cubic Cu (100) deposited on tetragonal Pb2ZrTiO6 (110) [perovskite (100)]
functional: r2SCAN+rVV10
remark: this method failed a lab check: work of separation
work of separation: 1.40 J/m²

cubic Si (111) deposited on orthorhombic SrIn2O4 (100)
functional: r2SCAN+rVV10
work of separation: 2.95 J/m²
shortest distance across: 1.62 Å
interface dipole: 0.965 eV

tetragonal InGaSb2 (001) [zincblende (100)] deposited on cubic NaF (100)
functional: r2SCAN+rVV10
work of separation: 0.295 J/m²
shortest distance across: 2.08 Å
interface dipole: 2.09 eV

orthorhombic LaGaO3 (100) deposited on tetragonal BaO2 (001)
functional: r2SCAN+rVV10
work of separation: 0.793 J/m²
shortest distance across: 2.44 Å
interface dipole: 1.05 eV

P21/c XeF4(10-2) on P63/mmc WS2(0001)
functional: r2SCAN+rVV10
work of separation: 0.170 J/m²
shortest distance across: 3.00 Å
interface dipole: 0.247 eV

Co(0001) on ZnO(10−10) (wurtzite structure)
functional: r2SCAN+rVV10
remark: this method failed a lab check: a work of adhesion's change between two substrates
work of separation: 1.79 J/m²
work of adhesion (at most twice the metal's surface energy): 1.79 J/m²
contact angle: 107 degrees

F-43m InP(110) on Fm-3m K2Te(111), fit 2
functional: r2SCAN+rVV10
work of separation: 0.261 J/m²
shortest distance across: 2.91 Å
interface dipole: 1.69 eV

C2/c Ba2ZnO3(001) on P4mm PbTiO3(100)
functional: r2SCAN+rVV10
work of separation: 2.32 J/m²
shortest distance across: 1.84 Å
interface dipole: -1.83 eV